Computed values

- cubic CoMn2Sn (#216): SevenNet-l3i5 (machine-learned potential) mean atomic volume 14.4 Å³ per atom
- orthorhombic Cd2S2TeZn(010) surface (#44), film thickness 4.2 Å: r²SCAN surface energy per unit area 0.33 J m-2
- cubic Ni2O4Sn (#227): r²SCAN formation energy per atom -1.43 eV per atom
- hexagonal potassium chromite(11-20) surface (#194), film thickness 7.6 Å: HSE06 (remark: not the ground state) total magnetic moment per atom 0.75 μB per atom